Formula & Symmetry & System & Method & Remark & Result \\
\hline
ZrMoW2Te8 & #6 & - & DFT (PBEsol) & - & density of states N(E) averaged over approximately EF ± 0.4 eV 0.492 states/eV per atom \\
Ge2Sn3Si3 & #160 & - & DFT (PBEsol) & doubtful: the cell and its end members may not have kept one structure & energy relative to the composition-weighted average of GeSi3 and GeSn3 in their R3m forms 93.35 meV atom⁻¹ \\
Al4PSb2As & #25 & - & DFT (PBEsol) & - & compression modulus 64 GPa \\
GaN & #36 & C_N, under +1.5% of biaxial strain in the (11-20) plane, 1 in 16 & DFT (PBEsol) & doubtful & net spin magnetization integrated over the cell 0.082 Bohr magnetons; largest local spin magnetic moment μ_spin 0.009 Bohr magnetons \\